Simulation summary

compound & space group & case & theory & result \\
\hline
BiIn2O2 & #69 & - & DFT (LDA) & density of states within about 0.4 eV of the Fermi level 0.309 states/eV per atom \\
Sn3NiCu5Sb3 & #146 & - & DFT-PBEsol & density of states within about 0.4 eV of the Fermi level 0.397 states/eV per atom; shear modulus (Hill average) 37.64 GPa; Young's modulus (Hill average) 100.0 GPa; highest zone-centre vibration of the computed cell 236.4 cm⁻¹; energy of mixing from Ni2SnSb and Cu2SnSb in the P-6m2 structure 0.438 meV/atom; Poisson's ratio (Hill average) 0.328 \\
NiCo5Pt2Ge4 & #42 & - & DFT-PBEsol & density of states within about 0.4 eV of the Fermi level 0.998 states/eV per atom; spin polarisation near the Fermi level -56.70 %; largest spin moment on one atom 1.092 μB \\
Ga3AlPt4Ge4 & #215 & +1% strain applied along the [001] axis & DFT-PBEsol & density of states within about 0.4 eV of the Fermi level 0.312 states/eV per atom; energy relative to the unstrained cell 0.334 meV/atom; uniaxial stress, positive in tension 0.588 GPa \\
AuFeMnC & #10 & - & r2SCAN+rVV10 & density of states within about 0.4 eV of the Fermi level 0.492 states/eV per atom; spin polarisation near the Fermi level -53.55 %; largest spin moment on one atom 2.739 μB \\
Pt2Zr2Se7Te & #156 & +0.5% strain applied along the [1-100] axis & r2SCAN+rVV10 & density of states within about 0.4 eV of the Fermi level 0.195 states/eV per atom \\
Ag3SbO4 & P-43n & -2% uniaxial strain along [110] & BEEF-vdW & density of states within about 0.4 eV of the Fermi level 0.411 states/eV per atom; energy relative to the unstrained cell 0.621 meV/atom; uniaxial stress, positive in tension -0.569 GPa \\
lithium auride & #123 & superlattice with a 3 + 3 repeat & SCAN & density of states within about 0.4 eV of the Fermi level 0.251 states/eV per atom \\
V2MnIr2Ru & I4mm & - & MGGAC & density of states within about 0.4 eV of the Fermi level 0.765 states/eV per atom; spin polarisation near the Fermi level 52.82 %; largest spin moment on one atom 3.873 μB \\
CuIr2Sn2 & C2/m & - & r2SCAN+SOC & density of states within about 0.4 eV of the Fermi level 0.489 states/eV per atom \\
Li4Au4YCa3 & #8 & - & r2SCAN+SOC & density of states within about 0.4 eV of the Fermi level 0.503 states/eV per atom; energy of mixing from CaAuLi and YAuLi in the Imm2 structure -4.117 meV/atom \\
TiZr3Se2Te6 & #10 & +2% (001) biaxial strain, out-of-plane dimension fixed & optB88-vdW & density of states within about 0.4 eV of the Fermi level 0.367 states/eV per atom \\